At the r²SCAN level, an In atom (with a share of the trapped electrons; neighbours O at 2.19, 2.21, 2.22, 2.34 and 2.52 Å; nearest metal In at 2.66 Å; 4.64 Å from the defect) at an O vacancy holding one H (charge -1; as H on metal; the missing O was bonded to 1 In, 1 Ga and 1 Zn; nearest metals Zn at 1.5 Å, Ga at 2.0 Å, In at 2.8 Å, In at 3.2 Å and Ga at 3.3 Å) in amorphous InGaZnO4 (cooled at 270 K/ps) (remark: not checked against measurements; a learned potential made the glass; it may ionize in a larger cell; metals trap two of the electrons, and in HSE06 such forms are almost never as stable as charge +1; without the cell's charged background, about 0.2 eV higher per unit of positive charge; with the core hole its sign may differ) shows an initial-state In 1s core-level shift (CLS) from the mean In binding energy in the defect-free film of 0.03 eV and an In 1s BE shift (initial state only, same atom, defective minus pristine) of -0.14 eV.